compound; case; method; remark; result
As-doped wurtzite AlN (8.33% anion substitution); stress-free, Al48N44As4 cell, single domain; HSE06; not checked against measurements; "elastic constant C11 357 GPa; elastic constant C12 131 GPa; elastic constant C13 95 GPa; elastic constant C33 364 GPa; elastic constant C44 106 GPa"
interstitial H in non-crystalline In-Ga oxide of metal ratio In:Ga = 3:1; 180-atom sample no. 8; r2SCAN + transition-state theory; "a learned potential made the glass; the activation energy is too high, to judge by measurements"; "log10 of the defect's diffusivity in cm²/s (charge +1, at 100 °C) -21.3; log10 of the defect's diffusivity in cm²/s (charge +1, at 200 °C) -17.2; log10 of the defect's diffusivity in cm²/s (charge +1, at 300 °C) -14.5; log10 of the defect's diffusivity in cm²/s (charge +1, at 400 °C) -12.6"
free pair of neutral carbon and vanadium atoms; lowest electronic state found, relative to the separate atoms; scalar-relativistic LDA; not checked against measurements; "interaction energy (0.1 Å apart) 10046.8 eV; interaction energy (0.125 Å apart) 7039.3 eV; interaction energy (0.15 Å apart) 5173.4 eV; interaction energy (0.2 Å apart) 3021.1 eV; interaction energy (0.25 Å apart) 1880.7 eV; interaction energy (0.3 Å apart) 1234.7 eV"
aqueous Zr(OH)3-OZr(OH)3 + H3PO4 reaction (Zr–O cleavage, ZrO2 cluster model); 3 further explicit waters, etchant at 1 mol/L, a path on which the metal first binds the new group; ωB97M-V/C-PCM//B3LYP-D4; "this method missed its lab check; the metal has fewer neighbors than in many solids, so may react far more easily than its film; the metal may hold too few waters; ωB97M-V's barriers on metals are below measured ones; forms with a further bridge, which can be much lower, were left out"; "Gibbs energy barrier at 25 °C (largest rise from the reactants or any minimum reached first) 109.6 kJ/mol; log10 of the Eyring rate per bond in s⁻¹ (25 °C, 1 mol/L of etchant) -6.4"